Calculated properties

We ran DFT-LDA on the (100) surface plane of Pt₂PdB (space group Cmcm) (film thickness 5.1 Å) and found that its calculated band gap is 0.00 eV. We ran v2-sregTM on a sheet of IrSnSe4 (space group C2/m) (2 layers) and found that its density of states within about 0.2 eV of the Fermi level is 0.643 states/eV per atom. We ran AM05 on the (101) surface plane of W₂Co (space group I4/mcm) (film thickness 5.5 Å) and found that its work function is 4.22 eV. We ran optB88-vdW on Hf2PtS3Se3 (space group Cm) (remark: doubtful) and found that its hole mass (harmonic mean over directions) is 0.434 m_e.